Calculated properties

Al self-diffusion along the Σ11 (332)[1-10] symmetric tilt grain boundary in fcc Al by r²SCAN (remark: this method missed its lab check) -> VFE of Al 0.52 eV, energy required to form an Al self-interstitial 0.60 eV